crystal, symmetry, measured, functional, result
LaRhO3, Pnma, "density 7.866 g/cm³ (perovskite, from unit-cell volume)", PBEsol, density 7.85 g/cm^3; decomposition energy (negative if stable) -41 meV atom⁻¹
MgB16N16, R3m, -, r2SCAN, density 3.48 g/cm^3; decomposition energy (negative if stable) 140 meV atom⁻¹; cohesive energy 6.57 eV/atom
Zr3TaBN3, Cmcm, -, r2SCAN, density 8.86 g/cm^3; decomposition energy (negative if stable) 30 meV atom⁻¹; cohesive energy 7.35 eV/atom; density of states at the Fermi energy 0.27 per eV per atom
Cu3NiMgK2F2, P4/nmm, -, r2SCAN, density 4.57 g/cm^3; cohesive energy 3.63 eV/atom; density of states at the Fermi energy 0.262 per eV per atom